First-principles data

1. reaction Al(CH3CH(CH2)CH3)2(iPr-amd)* → Al(CH3CH(CH2)CH3)2* + iPr-amd* on Al-terminated θ-CuAl2(001), iPr-amd: N,N'-diisopropylacetamidinate: harmonic transition-state theory on rev-vdW-DF2 (remark: this method missed its lab check on barriers) log10(k<sub>f</sub>/s⁻¹) at 200 °C 6.6, log10(k<sub>f</sub>/s⁻¹) at 300 °C 7.4, log10(k<sub>f</sub>/s⁻¹) at 400 °C 7.9, lg(k<sub>rev</sub>/s⁻¹) at 300 °C, site-normalised, unit coverages 4.5, log10 of the reaction probability per gas-surface collision at 300 °C -2.1
2. polar orthorhombic HfO<sub>2</sub> (space group 29) with cation-site Ca at 3.12% and compensating O vacancies on 1.56% of the O sublattice, (001) film at 0% biaxial strain, one quasi-random Hf31CaO63 cell, single domain, axis 1 the long one and 3 along the polarization as counted from fluorite: DFT-PBEsol (remark: not checked against measurements) piezoelectric stress coefficient e<sub>33</sub> -1.22 C m⁻², piezoelectric stress coefficient e<sub>31</sub> -1.33 C m⁻², piezoelectric stress coefficient e<sub>32</sub> -1.38 C m⁻², piezoelectric stress coefficient e<sub>15</sub> -0.20 C m⁻², piezoelectric stress coefficient e<sub>24</sub> 0.62 C m⁻²
3. amorphous oxide of Ga and Zn in the atomic ratio 5:1, O atom (of a hydroxyl; neighbours Ga at 1.86 Å (which has 4 O), Ga at 1.90 Å (5 O); H at 0.983 Å; 0.98 Å from the defect) at interstitial H (charge +1; as a hydroxyl; nearest metals Ga at 2.4 Å, Ga at 2.6 Å, Ga at 2.6 Å, Ga at 2.8 Å and Ga at 3.4 Å): LAK ΔSCF on r2SCAN geometries (remark: a learned potential made the glass; includes a lasting rearrangement of the glass; without the cell's charged background, about 0.2 eV higher per unit of positive charge) O 1s core-level binding energy shift relative to the O average in the defect-free film 1.45 eV
4. alpha-cristobalite SiO<sub>2</sub> (101) surface, single silanol coverage 4.9 /nm², reaction O-MoCl4* + NH3 → O-MoCl3(NH2)* + HCl (co-reactant's ligand exchange; following O-H* + MoCl5 → O-MoCl4* + HCl; the grafted Mo is bonded to one O of the surface), 1.63 nm² cell: transition-state theory on HSE06-D3(BJ)//r2SCAN+rVV10 with a ωB97M-V cluster correction (remark: r2SCAN+rVV10 missed its lab check on barriers; the products lie above the transition state) log10 of the reaction rate per free site in s⁻¹ from the gas at 1 Torr and 400 °C 3.4, lg(k/s⁻¹), adsorbed state → TS, at 100 °C -2.7, lg(k/s⁻¹), adsorbed state → TS, at 200 °C 0.8, lg(k/s⁻¹), adsorbed state → TS, at 300 °C 3.1, lg(k/s⁻¹), adsorbed state → TS, at 400 °C 4.7
5. alpha-Al<sub>2</sub>O<sub>3</sub> (R-3c), Ga incorporated on the Al sublattice (GaAl), charge 0: DFT-r2SCAN q<sub>Bader</sub>(O) averaged over 3 atoms 1.9 Å from the defect center -1.57 e, q<sub>Bader</sub>(O) averaged over 3 atoms 2.1 Å from the defect center -1.61 e, net Bader charge of one aluminum atom located 2.7 Å from the centre of the defect 2.52 e, q<sub>Bader</sub>(Al) averaged over 3 atoms 2.8 Å from the defect center 2.52 e, q<sub>Bader</sub>(O) averaged over 3 atoms 3.2 Å from the defect center -1.68 e, q<sub>Bader</sub>(Al) averaged over 2 atoms 3.2 Å from the defect center 2.52 e
6. wurtzite-type Al<sub>0.67</sub>Sc<sub>0.33</sub>N with lanthanum substituted on 16.7% of the cation sites, (0001) film at +2% biaxial strain, one quasi-random Al24Sc16La8N48 cell: DFT-PBEsol (remark: not checked against measurements) static dielectric constant perpendicular to c at fixed strain 14.18, ε<sub>∥</sub>(0) for E ∥ c at fixed strain 19.12
7. isolated Ru adatom at the B-type step (triangular microfacet) on Ni(111): transition-state theory on RPBE (remark: the same calculation in r2SCAN+rVV10 missed its lab check on barriers; the adatom is metastable, as it's lower once it enters or rearranges the surface; only a scale, as the barrier is under 3 kT) terrace diffusion hop rate per path at 100 °C 1.6e+11 s⁻¹, terrace diffusion hop rate per path at 250 °C 3.3e+11 s⁻¹, terrace diffusion hop rate per path at 400 °C 5e+11 s⁻¹
8. reaction Nb(N(CH3)2)5(g) + 2 SiHCl3(g) → NbSi2(s) + 5 CH3NCH2(g) + 1/2 H2(g) + 6 HCl(g): CCSD(T) with measured sublimation enthalpies and rev-vdW-DF2's formation energy of the solid reaction enthalpy at 298 K 8.04 eV
9. PF<sub>3</sub>* → PF<sub>2</sub>* + F* on the Si-terminated CoSi<sub>2</sub>(111) surface: harmonic transition-state theory on rev-vdW-DF2 (remark: this method missed its lab check on barriers) log10(k<sub>f</sub>/s⁻¹) at 200 °C 2.7, log10(k<sub>f</sub>/s⁻¹) at 300 °C 4.4, log10(k<sub>f</sub>/s⁻¹) at 400 °C 5.7, lg(k<sub>rev</sub>/s⁻¹) at 300 °C, site-normalised, unit coverages 4.5, log10 of the reaction probability per gas-surface collision at 300 °C -2.5
10. CoSi (P213), Hf on Co's site: DFT-r2SCAN ΔV<sub>rel</sub>, 216-site supercell 16.5 Å³, distance from the point-defect atom to the closest silicon atom 2.51 Å, displacement of the Hf defect atom from its site center 0.06 Å, Q<sub>Bader</sub>(Hf), defect atom 1.43 e
11. an interstitial N2 molecule in amorphous In-Ga-Zn oxide (In:Ga:Zn = 4:2:3), at a site beside a void where it rests at charge 0 as an N2 molecule, with N bonded to Zn at 2.23 Å, and N bonded to Zn at 2.36 Å, Fermi level at the conduction band minimum, against N2 gas: HSE06 (relaxed in HSE06) (remark: a learned potential made the glass; not checked against measurements; without dispersion; one site in one model) energy of formation for charge state 0 1.79 eV
12. HCl on θ-TaN(0001) with a full NH layer in place of the next N layer, coverage 1.12 per nm², reacted: split into Cl (unbound) and H (on N), 1 Cl-H bond opened: r2SCAN+rVV10 (remark: not checked against measurements; an idealized termination; other products may be lower) E<sub>ads</sub> for reactive adsorption from the gas phase (negative if exothermic) -0.56 eV
13. Ti_Zr in the TiN(001)–m-ZrO<sub>2</sub>(010)–TiN(001) capacitor stack with 5.5 surplus O per nm², 3.1 Å from the electrode's outer plane at interface 1, in the monoclinic ZrO2, at a site bonded to 7 O, 9.2×10¹³ per cm²: DFT-PBEsol (remark: one site in one model; not checked against measurements) formation energy at the electrode's Fermi level (against hcp Ti and hcp Zr) 1.32 eV
14. lone Ru adatom on the Mg-alloyed W(110) surface, with Mg in 25% of top-layer sites: transition-state theory on RPBE with r2SCAN+rVV10's prefactor (remark: not checked against measurements; the added element's arrangement is assumed; the prefactor is assumed, and may be tenfold off) Γ<sub>ex</sub> per path for adatom exchange with a surface atom at 25 °C 6.9e-21 s⁻¹, Γ<sub>ex</sub> per path for adatom exchange with a surface atom at 100 °C 2.6e-14 s⁻¹, Γ<sub>ex</sub> per path for adatom exchange with a surface atom at 250 °C 8.3e-07 s⁻¹, Γ<sub>ex</sub> per path for adatom exchange with a surface atom at 400 °C 0.012 s⁻¹
15. a-InGaZnO<sub>4</sub> (low density, 5.24 g/cc), Ga atom (bonded to 4 O; 3.53 Å from the defect) at an O vacancy holding one H (charge +1; as H on metal; the missing O was bonded to 2 In and 2 Zn; nearest metals In at 2.2 Å, Zn at 2.3 Å, Zn at 3.2 Å, In at 3.3 Å and Ga at 3.5 Å): DFT-r2SCAN (remark: such values missed their lab check; a learned potential made the glass; includes a lasting rearrangement of the glass) C_Q(⁷¹Ga) 16.9 MHz, quadrupolar asymmetry 0.63
16. Al<sub>5</sub>Mo (R-3c), aluminum–molybdenum divacancy: RPBE (remark: the same calculation in r2SCAN missed its lab check on diffusion in compounds) effective formation energy at 300 °C and exact stoichiometry 1.72 eV
17. P6_3mc GaN with a substitutional Ge_Ga concentration of 9.2×10²⁰ cm⁻³ (2.08% of Ga sites), periodic array of neutral dopants, at the undoped r2SCAN lattice, no spin-orbit coupling: LAK on r2SCAN geometries (remark: not checked against measurements) Ω<sub>cell</sub> × rms electron–dopant matrix element M<sub>kk</sub>′ for k and k′ 0.61 Å⁻¹ apart at 1.21 eV from the band edge 68 eV Å³
18. an O vacancy in amorphous In-Ga-Zn oxide (In:Ga:Zn = 1:1:4), 156-atom sample no. 3: DD-PBE0 (remark: a learned potential made the glass; not checked against measurements; the highest saddle's energy is only estimated) E<sub>m</sub> (long-range, from the deepest site), q = +2 1.50 eV
19. pair of neutral Na atoms in vacuum, lowest electronic state found, relative to the separate atoms: scalar-relativistic r2SCAN (remark: not checked against measurements) interaction energy at a separation of 0.35 Å 846.9 eV, interaction energy at a separation of 0.4 Å 598.6 eV, interaction energy at a separation of 0.45 Å 436.0 eV, interaction energy at a separation of 0.5 Å 327.3 eV, interaction energy at a separation of 0.6 Å 202.7 eV, interaction energy at a separation of 0.7 Å 141.0 eV
20. Sc-doped anatase TiO<sub>2</sub> with 2 Sc on the Ti sublattice and 2 Li at interstitial sites per 8 f.u., lowest arrangement found, stress-free, space group C2/m, the ideal anatase cell's axes a ≤ b, single domain at 0 K and fixed strain: DFT (LDA) (remark: the same calculation in r2SCAN+rVV10 missed its lab check; functionals give different space groups) large-signal permittivity along b over ±1 MV/cm 92.3, induced polarization ΔP along b at E = 1 MV/cm 8.08 μC cm⁻², energy-storage density W at E = 1 MV/cm (E ∥ b) 3.55 J/cm³
21. aqueous cleavage of the B-N bond of B(NH2)(OH)-NHB(NH2)2 (a cluster model of boron nitride) by HF2⁻, 3 further explicit waters, etchant at 1 mol/L, associative path: r2SCAN-D4/SMD//B3LYP-D4 (remark: this method missed its lab check) complexation free energy at 25 °C (reactant complex minus separated reactants) 12.8 kJ mol⁻¹, Gibbs energy of activation Δ‡G for TS1 measured from the isolated reactants (formation of the B-F bond, 25 °C) 43.7 kJ mol⁻¹, ΔG of the first intermediate (adduct) vs. separated reactants at 25 °C -4.4 kJ mol⁻¹, ΔG‡(TS2, H transfer) measured from the separated reactants at 25 °C 32.9 kJ mol⁻¹, G<sub>rel</sub> of intermediate 2 (adduct, 25 °C, reference: reactants at infinite separation) 35.3 kJ mol⁻¹, G(INT3, adduct) − G(separated reactants) at 25 °C 19.3 kJ mol⁻¹
22. substrate-free HfO<sub>2</sub> film 8 cation layers thick, cut parallel to the (110) plane of the monoclinic P21/c crystal, with 1 H2O taken up on each face per 38 Å² cell: r2SCAN+rVV10 (remark: not checked against measurements) avg. bond length of surface O (CN = 3) 2.09 Å, average net atomic charge (Bader) of surface oxygen with 3 cation neighbors -1.30 e, mean OH–cation bond distance for surface OH with 1 cation neighbour 2.04 Å, mean QTAIM charge of surface OH with 1 nearest-neighbour cation -0.68 e, average bond length of surface OH bridging 2 metal atoms 2.12 Å, mean Bader charge of surface μ_2-OH -0.67 e
23. HfO2/SiO2 on Si(001) (model 2), mean line of the regular O atoms inside the amorphous HfO2 in a stack: r2SCAN ΔSCF on HSE06 geometries (remark: one small model of the interface; includes this model's interface dipole) O 1s core-level shift relative to the mean binding energy inside the amorphous SiO<sub>2</sub> on the channel's top face -1.77 eV
24. clean Co(0001), C atom (in CH3; bonded to 3 H, and to 3 Co of the surface; one of 2 alike) of reacted GaMe3 (split into CH3Ga (on Co) and 2 × CH3 (on Co)), coverage 1.19 per nm²: r2SCAN on r2SCAN+rVV10 geometries (remark: other products may be lower) initial-state Bader charge of C (no core hole) -0.47 e, Bader charge on C in the core-hole state, including the charge of the hole -1.24 e, Bader electrons gained by the adsorbate upon core-hole creation (overestimates the charge transfer) 0.67